MoSi₅Sn₆ [P3m1]; PBEsol+SOC; net spin moment 0.17 Bohr magnetons per atom